DFT results

GGA-PBEsol run on silver cluster (n = 5) on a bare TiN(111) substrate with an titanium-terminated surface, lowest form found, unreacted with the surface (remark: the same calculation in r2SCAN+rVV10 missed its lab check; a larger cell may hold a lower, longer shape; the program warned about an electronic state; the slab's magnetism may be an artefact) finished: energy cost of splitting off one atom as an isolated adatom = 0.24 eV
r2SCAN+rVV10 run on Si0.5Ge0.5(100)(2×1) with one F per dimer atom, etch step (*Ge)(*GeF)(*Si)SiF + H(g) → (*Ge)(*Si)SiHF + *GeF• (H• breaking the Si-Ge dimer bond, from the Si side), at a site where one Si atom starts bonded to F at 1.59, Si at 2.36, Ge at 2.39, Ge at 2.47 Å, 1.22 nm² cell (remark: one random arrangement of the alloy) finished: ZPE(product) − ZPE(separated reactants) = 0.20 eV
RPBE//r2SCAN+rVV10 run on H-covered GaN(000-1), reaction H(g) + H* → H2(g) (abstraction by a radical) at a surface N atom, H on three top atoms in four, 1.05 nm² cell (remark: not checked against measurements) finished: adsorption energy before reaction, E(adsorbed) − E(separated) = 0.07 eV, overall reaction energy, from separated reactants to separated products = -0.03 eV, product-complex energy relative to the separated reactants (products adsorbed, not yet desorbed) = -0.01 eV, E_des of the gaseous product = -0.02 eV
PBEsol on r2SCAN+rVV10 geometries run on zero-bias junction of w-Al0.67Sc0.33N(0001) with Ti-terminated TiN(111) on both sides, 8 cation planes thick, ordered alloy with zigzag chains of the rarer cation, rock-salt TiN strained to fit the film, abrupt single-domain model, with 1 N added for each outermost cation at its top interface, polarized toward the top interface (remark: not checked against measurements; the electrode is strained by up to 5.6%) finished: Φ_n(top interface) − Φ_n(stoichiometric top interface) = 0.23 eV
r2SCAN ΔSCF on r2SCAN+rVV10 geometries run on bare RuAl (110) substrate, surface Ru atom (bonded to H, 6 Al and 4 Ru, and to C of the adsorbate; 0.1 Å above the adsorbate-free surface's top heavy atom) beside reacted HCOOH (split into CHO2 (on Al and Ru) and H (on Ru)), coverage 1.00 per nm² (remark: its lab check passed, but had no case like this; its calibration, in a metal, may not carry over; other products may be lower) finished: binding energy of the Ru 3d5/2 photoemission line (zero at the Fermi level, calibrated using one measured line) = 279.18 eV
r2SCAN+rVV10 run on clean Si(001)-(2×1) surface, band of the Si-H stretch of SiH bonded to Ge and two Si (one mode per cell) at the reacting site after the step SiH3CH3(g) → SiH2CH3* + H* (at the two atoms of one dimer (bare Si and bare Ge)), 2.4 nm² cell (remark: not checked against measurements; this method's intensities are noisy on Si and Ge, and weak ones by twofold or more; the product may have lower forms) finished: integrated IR absorption intensity per cell, polarised along the surface normal = 9.9 km/mol
PBE0-D3(BJ)//ωB97X-D3(BJ) run on gas-phase dissociative electron attachment e⁻ + RuCpCl → RuCp + Cl⁻ (remark: not checked against measurements) finished: thermochemical threshold E_th(0 K) = 1.37 eV
optB88-vdW//rev-vdW-DF2 run on the reaction Ta(NH)I* → TaI* + NH* on N-terminated ε-TaN(10-11) (remark: this method puts whole depositions too far uphill) finished: energy of reaction with all species adsorbed separately = 0.33 eV
DD-RSH-CAM run on β-Ga2O3, Cr interstitial defect (Cr_i) (remark: a lower state may be missing; a further charge may be stable; this method missed its lab check) finished: lowest stable charge state = 0.00 e
BEEF-vdW on rescaled rev-vdW-DF2 geometries run on one C atom filling a single Si vacancy 3.0 Å beneath the Co/Si-terminated (100) facet of CoSi, C relaxes off the site (remark: the same calculation in rev-vdW-DF2 missed its lab check on pure metals) finished: seg. energy (ref. like site at depth 4.4 Å, negative favors this site) = -0.09 eV
GGA-PBEsol run on RP-phase Ca2HfO4, (001) film at -2% biaxial strain, space group Pbca (remark: not checked against measurements) finished: min. optical phonon freq. at Γ (28 atoms/cell, no NAC) = 66 cm^-1, frequency of the highest zone-center optical mode (28 atoms per cell, no LO/TO splitting) = 799 cm^-1
optB88-vdW//r2SCAN+rVV10 run on a-Si3N4 with an areal density of 4.3 per nm² for NH2 and 4.3 per nm² for NH, reaction MoO2Br2 → MoO2Br2* (in which the surface's Si-N bond parts) at a full inhibitor layer of acetylacetone (enol) (bound by Hacac + NH2* → C5H7O2* + NH3; 3.4 per nm²), less one molecule per cell,, 1.16 nm² cell (remark: not checked against measurements; an unconfirmed saddle; its edge-sharing tetrahedra may be unusually reactive; one patch of a glass that a learned potential made; the slab has a lower form) finished: energy of the transition state with respect to the separated reactants = 0.92 eV, barrier height measured from the adsorbed state = 1.96 eV, ΔE‡ shift of the TS level by the inhibitor (inhibited − uninhibited, best site on each) = 1.20 eV
r2SCAN+rVV10 run on amorphous Si2N2O, one H2O molecule, at one cell's bottleneck, in a ring of 7 Si, 5 N and 2 O atoms, centred 1.89 Å from the nearest atom of the undisturbed glass, closest contact H to O 1.29 Å, at the transition state (remark: a learned potential made the glass; for the intact gas, which may also react with the glass) finished: QTAIM charge of the molecule = -0.16 e, longest intramolecular bond length = 1.030 angstrom, displacement of the most displaced atom of the amorphous host = 0.48 angstrom, glass strain energy = 2.59 eV
DFT-LDA run on polar orthorhombic ZrO2 (space group Pca2_1) with 6.25% of the cations replaced by Si and 6.25% by Ce, stress-free, one quasi-random Zr28Si2Ce2O64 cell, single domain, axis 1 the long one and 3 along the polarization as counted from fluorite (remark: not checked against measurements) finished: piezoelectric tensor component d33 = -4.6 pm/V, piezoelectric tensor component d31 = -1.2 pm/V, piezoelectric tensor component d32 = -3.0 pm/V, piezoelectric tensor component d15 = -1.7 pm/V, piezoelectric tensor component d24 = 13.4 pm/V, thin-film piezoelectric coefficient d33,f along c, substrate-clamped = -6.14 pm/V
PBEsol ΔSCF on r2SCAN+rVV10 geometries run on bare NiAl(110), Al atom (bonded to 2 C, and to 2 Ni of the surface) of intact adsorbed AlHMe2, coverage 1.08 per nm² (remark: its lab check passed, but had no case like this; partly dissociated, with a bond stretched by over 18%; its calibration, in a metal, may not carry over) finished: binding energy of the Al 2p3/2 photoemission line (zero at the Fermi level, calibrated using one measured line) = 72.28 eV
B3LYP-D4/C-PCM run on intermediate in the aqueous cleavage of the Si-Si bond of Si(OH)3-SiH3 (a cluster model of silicon) by water (helped by H3PO4), 3 further explicit waters, etchant at 1 mol/L, associative path; at this point: adduct finished: Si–Si(leaving group) distance = 2.442 angstrom